DFT results

rhombohedral La2FeAlO6 (No. 148), -0.8% biaxial strain parallel to (0001)
functional: GGA-PBEsol
mean in-plane stress (negative in compression): -2.957 GPa

GeSiC2 (P3m1), +3.6% biaxial strain in the (11-20) plane
functional: GGA-PBEsol
mean in-plane stress (negative in compression): 16.29 GPa

monoclinic GaAlSb2 (No. 8), +2.4% biaxial strain parallel to (001)
functional: DFT-LDA
mean in-plane stress (negative in compression): 2.230 GPa

tetragonal Hf2ZrTiO8 (No. 111), -3% biaxial strain parallel to (001)
functional: GGA-PBE
mean in-plane stress (negative in compression): -14.14 GPa